r2SCAN predicts that cerium-doped Hf$_{0.5}$Zr$_{0.5}$O$_{2}$ in the polar Pca2_1 phase, Ce on 12.5% of cation sites (zero pressure, single Hf$_{14}$Zr$_{14}$Ce$_{4}$O$_{64}$ SQS realization, lowest switching path found with all atoms free to move independently, 32 f.u.) (remark: not checked against measurements; may be too low; the saddle is unconfirmed) has a polarization switching barrier of 38.8 meV per formula unit.
HSE06 on r2SCAN+rVV10 geometries gives polar orthorhombic ZrO$_{2}$ (space group 29) with cation-site Y at 6.25% and compensating O vacancies on 1.56% of the O sublattice ((111) thin film, in-plane biaxial strain -3%, one Zr$_{30}$Y$_{2}$O$_{63}$ quasirandom supercell, homogeneous ferroelectric switching along the polar/spacer layer-exchange path) (remark: not checked against measurements) a polarization switching barrier of 25.5 meV per formula unit.